antifluorite Li2S (Fm-3m), +2% biaxial strain in the (001) plane, other dimensions held by GGA-PBEsol -> computed minimum direct band gap 3.972 eV
Nb2MoReS8 (Pmm2), +0.8% uniaxial strain along [100] by GFN1-xTB (tight binding) -> cell volume per atom 16.2 A^3/atom
ordered TiW0.5Mo0.5Al6 (I4/mmm), at 3 GPa by EAM (force field) (remark: doubtful: it relaxed to a cell whose proportions differ from the given one's by over 8%) -> cell volume per atom 16.3 A^3/atom
sodium silver iodide (NaAg4I5) (C2/m) by PET-MAD-S 1.6 (machine-learned potential) (remark: without LO-TO splitting) -> maximum zone-center phonon frequency (no LO-TO splitting) 145 cm-1
rhombohedral perovskite cesium tribromogermanate, +0.75% shear strain between [0001] and [11-20] by HSE06@PBE -> computed minimum direct band gap 0.961 eV
TiMoN (I-4m2), +2% uniaxial strain along [001] by RPBE -> DOS near E_F (about ±0.2 eV) 0.611 states/eV per atom
niobium sulfide (Nb2S5) (I4/mmm), at 7.5 GPa by GFN1-xTB (tight binding) -> cell volume per atom 20.9 A^3/atom
InGa2AlSe4 (P3m1) by PBE+D3(BJ) -> hole effective mass (harmonic mean over directions) 0.281 mₑ
Al1 Ge1 Nb1 O8 Si1 (I-4m2) by GGA-PBE -> average electron effective mass 1.63 mₑ
Al1 B12 C2 (R-3m) by GGA-PBEsol (remark: doubtful) -> lattice parameter c 12.66 angstrom, average nearest-neighbor distance at the 2-coordinate Al site 1.826 angstrom; vs measured: a = 5.63, c = 12.29 Å (rhombohedral, hexagonal axes)
niobium molybdenum selenide (NbMoSe4), 2D sheet by GGA-PBE -> formation energy per atom -0.76 eV per atom
Li3CoF6 (R-3) by PET-OMat-S (machine-learned potential) -> compression modulus 51 GPa